Computed values

r2SCAN predicts that SrSc2S4 (Pnma) has an E<sub>f</sub> of -2.31 eV/atom. r2SCAN+rVV10 gives Ti<sub>3</sub>TeS<sub>5</sub> (P3m1, no. 156) an E<sub>f</sub> of -1.40 eV/atom. r2SCAN+rVV10 gives Ba<sub>2</sub>W<sub>3</sub>O<sub>10</sub> (C2/m, no. 12) an E<sub>f</sub> of -2.73 eV/atom. r2SCAN gives PrNi<sub>4</sub>As<sub>2</sub> (P4<sub>2</sub>/mnm, no. 136) an E<sub>f</sub> of -0.58 eV/atom. Experiment gives Tl2Se (phase not stated) a formation enthalpy of -22.12 kcal/mol (298 K). HSE06+D3 predicts that dithallium selenide (P31m, no. 157) has an E<sub>f</sub> of -0.36 eV/atom. HSE06 predicts that rock-salt barium polonide has an E<sub>f</sub> of -1.84 eV/atom. r2SCAN gives Ba<sub>2</sub>PdSn<sub>6</sub> (P-3m1, no. 164) an E<sub>f</sub> of -0.56 eV/atom. r2SCAN+rVV10 predicts that Na<sub>5</sub>Tm<sub>4</sub>Si<sub>4</sub>O<sub>16</sub>F (I-4, no. 82) has an E<sub>f</sub> of -3.29 eV/atom. r2SCAN+U gives CuAs2O6 (C2/m) an E<sub>f</sub> of -1.27 eV/atom. r2SCAN gives Ti<sub>2</sub>ReB<sub>2</sub> (P4/mbm, no. 127) an E<sub>f</sub> of -0.90 eV/atom. r2SCAN predicts that PdIrO<sub>4</sub> (P2/m, no. 10) has an E<sub>f</sub> of -0.72 eV/atom. r2SCAN+rVV10 gives RbZnScTe<sub>3</sub> (Cmcm, no. 63) an E<sub>f</sub> of -1.17 eV/atom. r2SCAN+U predicts that CrTiTaO<sub>6</sub> (P4<sub>2</sub>nm, no. 102) has an E<sub>f</sub> of -3.02 eV/atom. r2SCAN+rVV10 gives AgAsSe (Pnma) an E<sub>f</sub> of -0.06 eV/atom. r2SCAN gives BaGeTeO<sub>6</sub> (P312, no. 149) an E<sub>f</sub> of -1.96 eV/atom. r2SCAN+U predicts that ZnV<sub>3</sub>O<sub>7</sub> (Pnma, no. 62) has an E<sub>f</sub> of -2.29 eV/atom. r2SCAN+rVV10 predicts that Tl<sub>2</sub>TiO<sub>3</sub> (Pnma, no. 62) has an E<sub>f</sub> of -2.09 eV/atom. r2SCAN+rVV10 gives BaBi<sub>2</sub> (P2<sub>1</sub>/m, no. 11) an E<sub>f</sub> of -0.82 eV/atom. r2SCAN predicts that AlSiTe (P-3m1, no. 164) has an E<sub>f</sub> of -0.31 eV/atom. r2SCAN gives Y<sub>4</sub>Ag<sub>3</sub>In (R-3m, no. 166) an E<sub>f</sub> of -0.41 eV/atom. r2SCAN+rVV10 gives CuCdGaS<sub>3</sub> (C222<sub>1</sub>, no. 20) an E<sub>f</sub> of -0.71 eV/atom. r2SCAN gives Sc<sub>6</sub>Al<sub>2</sub>C (Fm-3m, no. 225) an E<sub>f</sub> of -0.50 eV/atom. B3LYP predicts that HgCd<sub>2</sub>Te<sub>3</sub> (Cc, no. 9) has an E<sub>f</sub> of -0.48 eV/atom. r2SCAN+rVV10 predicts that Ge<sub>3</sub>TeSe<sub>2</sub> (P3m1, no. 156) has an E<sub>f</sub> of -0.13 eV/atom. HSE06 predicts that LiTCB (P-43m, no. 215) has an E<sub>f</sub> of 0.01 eV/atom. r2SCAN gives Ge3P4 (I-42m) an E<sub>f</sub> of 0.03 eV/atom. HSE06 predicts that MgCd<sub>2</sub>Se<sub>3</sub> (Cmc2<sub>1</sub>, no. 36) has an E<sub>f</sub> of -0.98 eV/atom. r2SCAN+rVV10 predicts that CsGdCdTe3 (Cmcm) has an E<sub>f</sub> of -1.29 eV/atom. r2SCAN gives ScZr5N6 (C2/m) an E<sub>f</sub> of -2.00 eV/atom. r2SCAN predicts that TiGeO<sub>4</sub> (I4<sub>1</sub>md, no. 109) has an E<sub>f</sub> of -2.52 eV/atom. Experiment gives ZnGeP2 (I-42d) a formation enthalpy of -96.7 kJ/mol. HSE06 gives chalcopyrite-type zinc germanium diphosphide an E<sub>f</sub> of -0.28 eV/atom. r2SCAN+rVV10 gives La<sub>3</sub>AlS<sub>6</sub> (Cmc2<sub>1</sub>, no. 36) an E<sub>f</sub> of -2.23 eV/atom.